amorphous InGaZnO<sub>4</sub> generated with a cooling rate of 3 K/ps, O atom (bonded to 1 In, 1 Ga and 2 Zn; 2.93 Å from the defect) at an O vacancy holding one H (charge +1; as H on metal; the missing O was bonded to 2 In, 1 Ga and 1 Zn; nearest metals Ga at 1.6 Å, Zn at 2.0 Å, In at 2.2 Å, In at 2.6 Å and Zn at 3.3 Å) by LAK on r²SCAN geometries (remark: such values missed their lab check; a learned potential made the glass) => ¹⁷O NMR quadrupolar coupling parameter C_Q -3.58 MHz
amorphous indium zinc oxide with an atomic In:Zn ratio of 1:5, O atom (bonded to 4 Zn; 3.37 Å from the defect) at an O vacancy (charge +2; the missing O was bonded to 4 Zn; nearest metals Zn at 1.9 Å, Zn at 2.0 Å, Zn at 2.1 Å, Zn at 2.5 Å and Zn at 2.9 Å) by HSE06 on r²SCAN geometries (remark: such values missed their lab check; a learned potential made the glass) => ¹⁷O NMR quadrupolar coupling parameter C_Q 2.87 MHz
amorphous oxide with a metal composition of In:Ga:Zn = 1:2:1, O atom (bonded to 1 In and 2 Ga; 1.59 Å from the defect) at interstitial H (charge -1; as a hydroxyl; nearest metals Ga at 2.5 Å, Ga at 2.6 Å, Ga at 2.6 Å, In at 2.7 Å and Ga at 3.4 Å) by HSE06 on r²SCAN geometries (remark: such values missed their lab check; a learned potential made the glass; metals trap two of the electrons, and in HSE06 such forms are almost never as stable as charge +1; includes a lasting rearrangement of the glass) => ¹⁷O NMR quadrupolar coupling parameter C_Q 3.41 MHz
amorphous oxide with a metal composition of In:Ga:Zn = 3:1:1, O atom (bonded to 3 In and 1 Ga at 1.93 to 2.35 Å) (the higher in coupling of 2 such), pristine, quenched model 2 by HSE06 on r²SCAN geometries (remark: such values missed their lab check; a learned potential made the glass; the sign means little, as η is near 1) => ¹⁷O NMR quadrupolar coupling parameter C_Q 1.23 MHz
amorphous oxide with a metal composition of In:Ga:Zn = 1:1:2, O atom (bonded to 1 In, 1 Ga and 2 Zn; 3.59 Å from the defect) at an O vacancy holding one H (charge -1; as H on metal; the missing O was bonded to 1 In and 2 Zn; nearest metals Zn at 1.9 Å, Zn at 2.3 Å, Zn at 2.9 Å, In at 2.9 Å and Zn at 3.3 Å) by LAK on r²SCAN geometries (remark: such values missed their lab check; a learned potential made the glass; it may ionize in a larger cell; metals trap two of the electrons, and in HSE06 such forms are almost never as stable as charge +1; includes a lasting rearrangement of the glass) => ¹⁷O NMR quadrupolar coupling parameter C_Q -2.75 MHz
amorphous In-Ga-Zn oxide (In:Ga:Zn = 3:1:2), O atom (bonded to 2 Ga and 2 Zn at 1.89 to 2.01 Å), defect-free, quenched sample 1 by LAK on r²SCAN geometries (remark: such values missed their lab check; a learned potential made the glass) => ¹⁷O NMR quadrupolar coupling parameter C_Q 2.24 MHz
amorphous indium zinc oxide with an atomic In:Zn ratio of 5:1, O atom (bonded to 4 In; 3.35 Å from the defect) (the lower in coupling of 2 such) at an O vacancy holding one H (charge -1; as H on metal; the missing O was bonded to 3 In; nearest metals In at 1.9 Å, In at 2.0 Å, In at 2.4 Å, In at 2.7 Å and Zn at 4.0 Å) by HSE06 on r²SCAN geometries (remark: such values missed their lab check; a learned potential made the glass; the structure isn't a minimum in HSE06; it may ionize in a larger cell; metals trap two of the electrons, and in HSE06 such forms are almost never as stable as charge +1) => ¹⁷O NMR quadrupolar coupling parameter C_Q 1.38 MHz
amorphous oxide with a metal composition of In:Ga:Zn = 10:1:1, O atom (of a hydroxyl; neighbours In at 2.13 Å (which has 6 O), In at 2.25 Å (6 O), In at 2.34 Å (6 O); H at 1.008 Å; 1.01 Å from the defect) at interstitial H (charge +1; as a hydroxyl; nearest metals Zn at 2.2 Å, In at 2.6 Å, In at 2.7 Å, In at 2.8 Å and In at 2.9 Å) by LAK on r²SCAN geometries (remark: such values missed their lab check; a learned potential made the glass) => ¹⁷O NMR quadrupolar coupling parameter C_Q -4.33 MHz, asymmetry parameter η of the electric field gradient tensor 0.59
amorphous oxide with a metal composition of In:Ga:Zn = 2:1:1, O atom (bonded to 3 In and 1 Ga; 3.90 Å from the defect) at interstitial H (charge -1; as a hydroxyl; nearest metals In at 2.6 Å, In at 2.7 Å, Zn at 2.8 Å, Ga at 2.8 Å and Zn at 3.2 Å) by r2SCAN (remark: such values missed their lab check; a learned potential made the glass; it may ionize in a larger cell; metals trap two of the electrons, and in HSE06 such forms are almost never as stable as charge +1) => ¹⁷O NMR quadrupolar coupling parameter C_Q 1.74 MHz, asymmetry parameter η of the electric field gradient tensor 0.74
amorphous oxide with a metal composition of In:Ga:Zn = 4:1:1, O atom (bonded to 3 In at 2.08 to 2.17 Å), pristine, quenched model 2 by r²SCAN with semicore states (remark: such values missed their lab check; a learned potential made the glass) => ¹⁷O NMR quadrupolar coupling parameter C_Q 3.32 MHz
amorphous indium gallium oxide with an atomic In:Ga ratio of 3:1, O atom (bonded to 2 In and 1 Ga; 3.67 Å from the defect) at interstitial H (charge +1; as a hydroxyl; nearest metals Ga at 2.5 Å, In at 2.7 Å, Ga at 2.9 Å, Ga at 3.2 Å and In at 3.2 Å) by HSE06 on r²SCAN geometries (remark: such values missed their lab check; a learned potential made the glass) => ¹⁷O NMR quadrupolar coupling parameter C_Q 2.92 MHz
amorphous oxide with a metal composition of In:Ga:Zn = 5:1:3, O atom (bonded to 1 In and 3 Zn at 2.01 to 2.20 Å), pristine, quenched model 3 by LAK on r²SCAN geometries (remark: such values missed their lab check; a learned potential made the glass) => ¹⁷O NMR quadrupolar coupling parameter C_Q 1.97 MHz
amorphous oxide with a metal composition of In:Ga:Zn = 2:3:1, O atom (of a hydroxyl; neighbours In at 2.18 Å (which has 6 O), In at 2.35 Å (6 O), In at 2.36 Å (6 O); H at 0.974 Å; 0.97 Å from the defect) at interstitial H (charge +1; as a hydroxyl; nearest metals In at 2.7 Å, In at 2.8 Å, In at 2.9 Å, In at 2.9 Å and In at 3.0 Å) by LAK on r²SCAN geometries (remark: such values missed their lab check; a learned potential made the glass) => ¹⁷O NMR quadrupolar coupling parameter C_Q -6.16 MHz, asymmetry parameter η of the electric field gradient tensor 0.73
In<sub>2</sub>O<sub>3</sub> with an amorphous structure, O atom (bonded to 3 In at 2.07 to 2.11 Å), pristine, quenched model 3 by LAK on r²SCAN geometries (remark: such values missed their lab check; a learned potential made the glass) => ¹⁷O NMR quadrupolar coupling parameter C_Q 3.70 MHz
amorphous indium zinc oxide with an atomic In:Zn ratio of 1:1, O atom (neighbours Zn at 1.85 Å (which has 4 O), In at 2.13 Å (6 O), In at 2.19 Å (6 O); 3.82 Å from the defect) at an O vacancy (charge 0; the missing O was bonded to 4 In; nearest metals In at 1.7 Å, In at 2.2 Å, In at 2.3 Å, In at 2.6 Å and Zn at 3.1 Å) by LAK on r²SCAN geometries (remark: such values missed their lab check; a learned potential made the glass; includes a lasting rearrangement of the glass) => ¹⁷O NMR quadrupolar coupling parameter C_Q 2.22 MHz, asymmetry parameter η of the electric field gradient tensor 0.40
amorphous oxide with a metal composition of In:Ga:Zn = 1:1:4, O atom (bonded to 4 Zn; 3.90 Å from the defect) at interstitial H (charge -1; as H on metal; nearest metals Zn at 1.7 Å, Zn at 1.7 Å, In at 2.8 Å, Ga at 3.0 Å and Zn at 3.4 Å) by LAK on r²SCAN geometries (remark: such values missed their lab check; a learned potential made the glass; usually not the lowest form at this charge; the sign means little, as η is near 1) => ¹⁷O NMR quadrupolar coupling parameter C_Q 3.27 MHz